Relaxed structures from a DFT study of interstitial Si near the interface of HfO2/SiO2 on Si(001)

They can include metastable forms and reference structures, such as a clean host or a free molecule. Learned potentials proposed many of the starting structures, and made any amorphous part.

A periodic cell (H8Hf66O260Si245), relaxed in HSE06:
579
Lattice="10.8885 10.8885 0 -10.8885 10.8885 0 1.0762 -0.3654 37.9438" pbc="T T T"
O -2.561 8.108 0.213
O -8.027 13.614 0.155
O 2.86 13.611 0.154
O -2.56 18.999 0.208
Si -1.421 9.263 0.269
Si -6.852 14.739 0.289
Si 4.037 14.734 0.286
Si -1.418 20.152 0.26
Si 1.603 1.726 0.421
Si 2.012 7.054 0.377
Si -6.777 9.387 0.423
Si 4.112 9.389 0.426
Si 1.601 12.615 0.424
Si 2.012 17.939 0.368
Si -3.681 6.97 0.5
Si -3.679 17.86 0.497
Si -1.705 3.571 0.617
Si -3.376 12.684 0.581
Si 7.511 12.681 0.578
Si -1.704 14.461 0.62
Si 0.251 8.148 1.548
Si 0.252 19.036 1.541
Si -8.051 10.941 1.619
Si 2.836 10.942 1.622
Si 3.033 5.461 1.718
Si -5.248 8.193 1.746
Si 5.642 8.194 1.745
Si -2.4 10.903 1.717
Si 8.491 10.902 1.712
Si -5.211 13.67 1.661
Si 5.678 13.668 1.659
Si 3.033 16.348 1.712
Si -2.571 5.384 1.801
Si -2.571 16.274 1.801
Si 0.109 2.763 1.853
Si 0.108 13.651 1.857
Si -1.095 6.793 2.994
Si -9.354 9.534 2.993
Si 1.535 9.534 2.997
Si -3.849 9.571 3.045
Si 7.041 9.572 3.043
Si -6.611 12.267 2.976
Si 4.278 12.267 2.976
Si -1.093 17.684 2.991
Si 1.566 4.159 3.065
Si -6.541 6.8 3.12
Si 4.349 6.802 3.123
Si 1.567 15.049 3.064
Si -1.098 1.292 3.186
Si -3.958 4.107 3.155
Si -1.098 12.181 3.19
Si -3.958 14.998 3.156
Si -2.532 2.708 4.428
Si 0.22 5.489 4.435
Si -7.97 8.192 4.377
Si -2.476 8.165 4.364
Si 2.919 8.192 4.38
Si -5.252 10.917 4.379
Si 5.638 10.917 4.378
Si -7.954 13.63 4.372
Si -2.533 13.598 4.431
Si 2.936 13.63 4.371
Si 0.221 16.38 4.433
Si -2.475 19.055 4.363
Si -5.239 5.469 4.529
Si -10.624 10.837 4.487
Si 0.264 10.838 4.491
Si -5.239 16.358 4.532
Si -1.15 4.092 5.763
Si 4.258 4.084 5.795
Si -3.825 6.837 5.794
Si 1.575 6.847 5.772
Si -6.597 9.545 5.751
Si -1.145 9.498 5.787
Si 4.294 9.546 5.752
Si -9.276 12.262 5.778
Si -3.901 12.254 5.772
Si 1.614 12.263 5.779
Si 6.99 12.254 5.771
Si -1.149 14.983 5.763
Si 4.259 14.972 5.794
Si -3.823 17.727 5.795
Si 1.575 17.737 5.77
Si -1.145 20.388 5.785
Si 0.22 2.73 7.121
Si 2.917 5.476 7.126
Si -5.22 8.194 7.125
Si 5.67 8.195 7.127
Si -7.93 10.909 7.149
Si -2.518 10.888 7.102
Si 2.961 10.911 7.149
Si 8.372 10.889 7.102
Si -5.245 13.621 7.129
Si 0.222 13.621 7.12
Si 5.646 13.621 7.127
Si 2.918 16.366 7.123
Si -2.489 5.45 7.152
Si 0.214 8.161 7.155
Si -2.488 16.341 7.153
Si 0.214 19.051 7.153
Si -1.166 1.366 8.463
Si -3.883 4.086 8.485
Si 1.567 4.118 8.477
Si -6.586 6.814 8.478
Si -1.137 6.809 8.523
Si 4.303 6.815 8.478
Si -9.31 9.533 8.485
Si -3.855 9.55 8.488
Si 1.58 9.534 8.483
Si 7.037 9.551 8.49
Si -6.569 12.271 8.511
Si -1.164 12.255 8.459
Si 4.325 12.272 8.51
Si -3.881 14.976 8.483
Si 1.569 15.01 8.475
Si -1.137 17.701 8.523
Si 2.959 2.789 9.824
Si -5.232 5.451 9.848
Si 5.657 5.452 9.846
Si -7.928 8.187 9.843
Si 2.961 8.189 9.844
Si 0.178 10.874 9.81
Si 11.064 10.872 9.814
Si -2.531 13.602 9.837
Si 8.354 13.601 9.841
Si 2.965 13.682 9.819
Si 0.217 5.445 9.873
Si -2.515 8.179 9.862
Si 8.376 8.182 9.866
Si -5.188 10.917 9.854
Si 5.705 10.918 9.856
Si 0.22 16.339 9.869
Si 1.575 12.275 11.047
Si 1.567 1.383 11.057
Si -1.199 4.09 11.181
Si -3.893 6.821 11.206
Si 1.594 6.827 11.199
Si 6.997 6.822 11.205
Si -6.525 9.539 11.183
Si -1.174 9.542 11.241
Si 4.367 9.541 11.182
Si -1.194 14.983 11.174
Si 1.595 17.717 11.202
Si 4.324 4.112 11.253
Si 9.715 9.544 11.252
Si -3.855 12.253 11.266
Si 7.035 12.253 11.275
Si 4.325 15.001 11.258
Si 0.176 2.657 12.414
Si -7.913 10.98 12.385
Si 2.982 10.988 12.379
Si 0.19 13.555 12.401
Si -2.544 5.468 12.562
Si 2.976 5.526 12.586
Si -5.198 8.187 12.618
Si 0.227 8.18 12.556
Si 5.693 8.188 12.618
Si -5.201 13.627 12.637
Si 5.684 13.626 12.646
Si -2.539 16.357 12.556
Si 2.975 16.415 12.591
Si 0.232 19.069 12.563
Si -2.55 10.853 12.669
Si 8.339 10.855 12.685
Si 1.535 4.053 13.674
Si -9.211 9.613 13.73
Si 1.68 9.615 13.709
Si 1.539 14.941 13.686
Si -1.149 6.826 13.912
Si -6.6 12.214 13.905
Si -1.09 12.222 13.879
Si 4.285 12.213 13.917
Si 9.793 12.217 13.915
Si -1.149 17.713 13.91
Si -6.629 6.933 14.035
Si 4.265 6.928 14.032
Si -3.865 15.016 14.005
Si 7.018 15.016 14.015
Si -3.873 9.489 14.13
Si 7.013 9.486 14.137
Si 2.629 2.536 15.033
Si 0.055 5.186 15.041
Si 0.05 16.072 15.044
Si 0.575 0.198 15.147
Si 0.567 11.089 15.114
Si 2.624 13.421 15.054
Si -2.156 2.973 15.178
Si -7.591 8.797 15.202
Si 3.289 8.79 15.183
Si -5.775 10.419 15.207
Si 5.107 10.412 15.216
Si -2.149 13.852 15.153
Si -5.031 5.775 15.301
Si 5.873 5.777 15.296
Si -2.642 7.853 15.447
Si 8.257 7.856 15.45
O 1.575 1.413 15.574
O -1.04 4.093 15.64
O 1.566 12.292 15.575
O -1.039 14.97 15.638
O -3.821 6.773 15.743
O 7.086 6.768 15.742
H 0.843 5.803 16.128
H 0.836 16.689 16.134
O 3.045 3.365 16.366
O 3.028 14.231 16.403
O 0.303 10.269 16.512
O -2.682 13.051 16.475
O 8.189 13.101 16.519
O 2.481 8.675 16.64
H -5.495 10.846 16.607
H 5.38 10.835 16.617
O 0.343 21.163 16.554
O 5.15 5.405 16.705
O -8.356 8.699 16.68
O 5.13 16.31 16.715
O -1.984 8.102 16.94
O -1.948 19.003 16.927
Si 1.28 9.393 17.479
Si 1.315 20.279 17.524
O -4.441 14.363 17.812
Si 2.6 3.404 17.918
O 6.479 14.45 17.884
O -0.802 5.957 17.989
Si -3.03 13.585 17.961
Si 7.884 13.652 18.009
Si 2.573 14.308 17.951
O -0.845 16.828 17.973
O 1.09 4.011 18.081
O 1.055 14.906 18.09
Si -5.55 15.502 18.088
Si 5.321 15.55 18.118
Si -1.087 7.536 18.177
O 0.329 8.305 18.191
Si -1.07 18.42 18.172
O 0.375 19.145 18.186
O -1.699 14.393 18.449
O -1.647 3.544 18.462
O -8.192 12.8 18.504
O 3.838 4.221 18.598
Si -0.361 4.535 18.644
O 1.97 10.3 18.631
O 2.639 12.835 18.586
O 3.827 15.121 18.616
Si -0.417 15.404 18.632
O -8.922 10.288 18.704
O -3.4 12.381 18.949
O 7.53 12.484 19.032
O 6.004 5.471 19.279
O -4.932 5.573 19.3
O 4.965 8.331 19.375
Si -8.786 11.693 19.5
Si 2.041 11.667 19.499
O -1.838 7.767 19.624
O -1.81 18.672 19.611
Si 3.483 7.843 19.763
O 0.618 1.356 19.89
O 0.534 12.121 19.9
O -4.243 10.067 19.951
O 6.787 10.178 20.046
O -0.166 4.753 20.225
Si -3.369 11.417 20.23
O -0.258 15.615 20.212
Si 7.611 11.517 20.31
O -1.783 11.072 20.427
O 9.202 11.228 20.503
Si -4.479 5.187 20.808
O -7.913 11.55 20.845
O 2.907 11.45 20.838
Si -4.607 16.079 20.841
Si -0.406 1.086 21.08
O -3.053 4.502 21.082
Hf 5.869 8.807 21.099
Si -0.543 11.877 21.05
Si -1.614 7.957 21.22
O -3.186 15.418 21.215
Si -1.733 18.886 21.216
Hf -4.83 8.786 21.306
O 5.07 4.267 21.423
O 5.283 15.081 21.446
O -4.44 6.665 21.506
O 6.222 6.662 21.519
O 3.793 8.144 21.519
O -0.257 8.67 21.581
O -3.818 12.097 21.616
O 7.105 12.163 21.695
O 3.223 16.655 21.656
O -0.624 19.867 21.721
Hf -1.166 4.472 21.838
O 2.907 5.824 21.819
O -6.694 8.217 21.828
Hf -1.246 15.333 21.833
O 7.756 8.494 21.938
O -0.883 13.268 21.881
O -0.791 2.436 21.962
O -2.922 8.606 22.02
O -1.593 17.456 22.046
O -1.594 6.543 22.071
O 1.579 18.652 22.092
O 2.737 3.199 22.233
Si 3.707 4.478 22.223
O 2.871 14.03 22.152
Si 3.88 15.274 22.185
O 0.293 0.32 22.326
O 0.025 11.072 22.337
Si 3.03 18.105 22.33
Si 2.611 7.325 22.473
O -5.405 10.224 22.583
O 5.224 10.266 22.558
Hf 3.171 11.898 22.736
Hf -7.806 11.967 22.775
O 0.352 15.669 23.119
Hf 0.714 20.141 23.119
O 0.365 4.841 23.199
Hf 0.704 9.229 23.206
Hf -3.302 6.63 23.349
Hf 7.522 6.669 23.262
O 2.575 9.949 23.296
O -8.25 9.978 23.261
Hf 6.542 11.713 23.518
Hf -4.324 11.752 23.512
O 1.567 12.671 23.64
O -6.035 12.815 23.557
O 4.875 12.833 23.585
O 1.584 1.833 23.826
O -4.427 5.014 23.829
O 3.819 15.503 23.837
O -4.451 15.926 23.829
O 3.782 4.652 23.882
Hf -0.47 12.41 23.936
O -2.059 15.75 23.933
Hf -0.451 1.558 23.982
O -2.052 4.866 23.976
O -5.001 7.614 24.035
O 5.837 7.641 24.043
O -2.496 12.872 24
O 8.401 12.861 24.035
O 3.349 18.123 24.009
O 3.341 7.325 24.073
Hf -6.441 9.21 24.122
Hf 1.82 14.697 24.129
Hf 1.813 3.849 24.239
Hf 4.45 9.243 24.24
O 0.57 18.724 24.631
O 0.557 7.814 24.675
O 10.639 10.613 24.726
Hf -0.49 16.935 24.681
O -2.199 18.329 24.747
Hf -0.491 6.018 24.789
O -2.157 7.444 24.808
O -0.226 10.598 24.752
O 6.251 10.136 24.881
O -4.682 10.176 24.907
Hf 5.019 5.949 24.983
Hf -3.414 14.517 25.007
Hf 7.48 14.483 25.016
Hf 5.026 16.813 24.977
O -7.189 11.228 25.091
O 3.726 11.193 25.103
O 0.116 13.923 25.226
O 0.081 3.09 25.301
O 1.354 16.371 25.404
O 1.359 5.505 25.516
O 6.547 12.548 25.525
O -4.337 12.588 25.514
Hf -6.369 13.085 25.711
Hf 4.516 13.089 25.708
O 2.703 3.026 25.944
O 2.685 13.888 25.853
O -5.322 14.913 25.933
O 5.562 14.895 25.925
Hf 2.161 7.333 26.049
O -7.191 8.769 26.013
Hf 2.138 18.197 25.987
O 3.723 8.795 26.131
O -4.21 6.278 26.332
O 6.674 6.292 26.331
O 3.746 6.042 26.524
O -2.287 9.778 26.529
O 8.61 9.772 26.505
O 3.731 16.911 26.49
O -1.108 16.903 26.568
O -1.138 5.991 26.653
Hf 8.293 7.58 26.749
Hf -2.608 7.592 26.807
Hf -0.372 10.442 26.814
Hf 10.529 10.426 26.787
Hf -4.073 10.659 26.76
Hf 6.847 10.656 26.752
O 1.449 0.773 26.87
O -2.929 3.75 26.913
O 1.266 9.129 26.893
Hf -7.874 10.467 26.908
O 1.446 11.673 26.872
O -2.916 14.656 26.902
O 1.279 20.01 26.861
Hf 3.011 10.494 26.977
O -0.97 12.359 27.045
O 9.917 12.339 27.055
Hf 0.921 13.611 27.14
Hf 0.928 2.71 27.2
O -6.199 11.798 27.354
O 4.661 11.832 27.372
O -4.388 8.835 27.569
O 6.505 8.847 27.564
Hf -4.395 4.929 27.899
Hf -4.391 15.82 27.887
O -0.936 7.934 28.049
O 1.908 17.776 28.043
O -0.914 18.832 27.995
O 1.956 6.928 28.103
O -0.526 3.915 28.227
O -3.636 12.048 28.18
O 7.245 12.028 28.188
O -0.508 14.819 28.181
O 2.24 14.665 28.3
O 2.215 3.807 28.353
Hf -2.026 13.406 28.382
Hf 8.856 13.387 28.384
Hf 3.377 5.477 28.512
O -5.994 14.583 28.471
O 4.895 14.59 28.477
Hf 3.36 16.361 28.482
O -2.861 17.069 28.524
O -2.899 6.185 28.57
Hf -0.93 16.766 28.718
Hf -0.966 5.855 28.784
O -5.699 6.413 28.838
O 5.217 6.411 28.855
O -8.118 9.707 28.874
O 2.737 9.744 28.92
O -0.284 10.336 28.88
O 10.617 10.328 28.868
Hf 0.809 8.511 28.999
Hf 0.828 19.403 28.968
Hf -5.305 12.784 29.201
Hf 5.578 12.782 29.203
O 0.918 1.869 29.364
Hf -5.132 8.344 29.397
Hf 5.765 8.348 29.391
O 0.9 12.769 29.368
O -3.603 14.368 29.408
O 7.284 14.357 29.414
O 5.392 10.5 29.649
O -5.495 10.49 29.65
O -7.168 12.403 29.903
O 3.717 12.411 29.913
O 0.165 6.927 30.128
O 0.162 17.837 30.101
Hf 2.35 2.976 30.223
Hf 2.338 13.87 30.197
O -1.64 12.766 30.267
O 9.257 12.761 30.271
O 2.91 5.108 30.398
O -3.525 8.225 30.388
O 7.371 8.224 30.379
O 2.861 16.002 30.363
Hf -7.291 10.372 30.525
Hf 3.613 10.384 30.552
Hf -0.013 11.383 30.593
Hf 10.884 11.373 30.584
O -1.362 4.653 30.778
O -1.351 15.531 30.757
O -6.48 8.492 30.904
O 4.418 8.499 30.907
O 0.859 9.357 30.901
O 0.903 20.252 30.879
O -5.048 13.395 31.245
O 5.847 13.38 31.25
Hf -2.972 14.138 31.399
Hf 7.914 14.129 31.405
O 1.935 0.856 31.609
O 1.924 11.731 31.614
O 1.053 3.696 31.669
O 1.058 14.575 31.673
Si 7.709 8.412 31.945
Si -0.315 4.498 31.988
Si -3.186 8.416 31.953
Si -0.311 15.384 31.972
O 3.496 3.384 32.084
O -3.825 4.922 32.101
O 3.508 14.29 32.053
O -3.819 15.817 32.097
Hf 0.269 18.757 32.136
O -1.729 7.847 32.208
Hf 0.258 7.863 32.159
O -1.719 18.741 32.196
O 2.394 7.217 32.266
O -3.429 9.959 32.336
O 7.462 9.955 32.331
O -1.021 11.004 32.289
O 9.874 10.984 32.278
O 2.397 18.106 32.256
Hf 2.51 5.192 32.472
Si -6.066 13.486 32.52
Si 4.815 13.487 32.512
Hf 2.511 16.082 32.458
O 0.346 5.813 32.635
O -3.087 12.607 32.637
O 7.815 12.597 32.639
O 0.35 16.706 32.606
O -7.688 9.844 32.7
O 3.2 9.842 32.711
O -4.388 7.594 32.77
O 6.508 7.593 32.764
Si -2.489 11.15 32.937
Si 8.409 11.138 32.934
O -6.642 12.005 32.881
O 4.227 12.009 32.87
O 4.731 5.958 32.961
Hf -6.835 7.96 32.964
Hf 4.054 7.956 32.967
Si -8.153 11.366 32.997
Si 2.72 11.361 33.003
O 4.728 16.846 32.955
O -1.112 3.589 33.1
Si -4.513 5.944 33.108
Si 6.379 5.946 33.107
O -1.112 14.485 33.093
O 0.286 8.718 33.945
O -5.462 14.192 33.858
O 5.417 14.186 33.854
O 0.293 19.598 33.931
O 1.918 0.785 34.317
O 1.908 11.669 34.325
O 2.442 5.218 34.432
O 2.433 16.106 34.418
O -3.704 5.845 34.52
O -3.703 16.733 34.52
O -2.634 10.967 34.558
O 8.265 10.958 34.556
Si -0.903 3.434 34.757
O 3.417 7.633 34.825
Si -0.903 14.328 34.751
O 3.412 18.519 34.819
O 0.621 2.88 35.104
O 0.619 13.77 35.103
O 3.484 2.526 35.344
O -1.265 4.904 35.308
O -1.63 7.456 35.261
O -2.095 13.397 35.272
O 3.481 13.408 35.343
O 8.794 13.39 35.276
O -1.26 15.798 35.304
O -1.631 18.348 35.254
Si 2.446 6.47 35.449
Si -0.139 8.137 35.378
Si -5.782 13.678 35.387
Si 5.105 13.669 35.383
Si 2.442 17.355 35.44
Si -0.138 19.025 35.366
Si 1.955 1.946 35.458
Si -2.41 6.057 35.49
O -4.689 12.461 35.533
O 6.2 12.452 35.521
Si 1.949 12.835 35.461
Si -2.407 16.948 35.487
Si -3.078 12.137 35.575
Si 7.811 12.128 35.571
O 0.94 6.992 35.737
O 0.937 17.877 35.733
O -0.088 9.217 36.619
O -5.458 14.683 36.63
O 5.432 14.673 36.626
O -0.087 20.104 36.608
O 1.874 1.247 36.916
O 2.87 5.907 36.913
O 1.868 12.139 36.92
O 2.87 16.793 36.903
O -3.033 6 36.987
O -3.029 16.89 36.984
O -2.739 11.683 37.076
O 8.143 11.676 37.075
H -0.153 3.631 37.231
H -5.054 9.594 37.157
H 5.832 9.596 37.158
H -0.152 14.52 37.233
O -6.785 7.892 37.894
O 4.102 7.894 37.9
